{"compound": "0.25 ML O(hcp)/Ru(0001)-(2×2)", "system": "surface Ru atom (bonded to O and 9 Ru, and to Cl of the adsorbate; 1.1 Å below the adsorbate-free surface's top heavy atom; one of 2 alike) beside reacted WOCl4 (split into Cl3OW (on O and Ru) and Cl (on Ru)), coverage 0.99 per nm²", "method": "r2SCAN on r2SCAN+rVV10 geometries", "remark": "other products may be lower", "initial-state Bader charge of Ru (no core hole) [e]": 0.31, "q_Bader(Ru) with the core hole (hole charge included) [e]": -0.01, "CLS_max − CLS_min for Ru 3d5/2 over like atoms (initial state) [eV]": 0.05}
{"compound": "RuAl(110) (clean surface)", "system": "surface Ru atom (bonded to 6 Al and 4 Ru, and to N of the adsorbate; 0.2 Å above the adsorbate-free surface's top heavy atom) beside intact adsorbed N2, coverage 1.00 per nm²", "method": "r2SCAN on r2SCAN+rVV10 geometries", "initial-state Bader charge of Ru (no core hole) [e]": -1.45, "q_Bader(Ru) with the core hole (hole charge included) [e]": -1.34}